Calculated properties

β-Si₃N₄(101̄0) with NH₂ and NH coverages of 4.5 and 4.5 nm⁻², band of the antisymmetric deformation of CH3 bonded to N (12 modes per cell) at the reacting site after the step N-H* + Hf(NMe2)4 → N-Hf(NMe2)3* + HNMe2, 1.3 nm² cell by rev-vdW-DF2 (remark: such values missed their lab check in r2SCAN+rVV10; the product may have lower forms) -> harmonic band position averaged over modes with intensities as weights 1435 cm^-1
elementary step CHC* → CH* + C* on RuAl(110) with mixed Al/Ru termination by rev-vdW-DF2 (remark: not checked against measurements) -> reaction energy at infinite separation of the adsorbed species -0.41 eV
gaseous Re(CH3CH(CH3)O)Cl4 by ωB97M-V//ωB97X-D3(BJ) -> 2S + 1 of the lowest-energy spin state 3
adsorbed H atom on the Si-terminated NbSi₂(101̄2) surface precovered with 9.1 Cl atoms/nm², 1.53 nm² cell by rev-vdW-DF2 (remark: this method missed its lab check on clean surfaces; the surface itself rearranges; the layer rearranges into a lower form than its reference; the layer has a lower arrangement that the search missed; the search may have missed a lower arrangement of the layer; may include a further rebuilding of the surface) -> formation energy with H₂(g) as the reference state -0.21 eV, change in adsorption energy relative to the clean surface (positive = weaker binding) 0.24 eV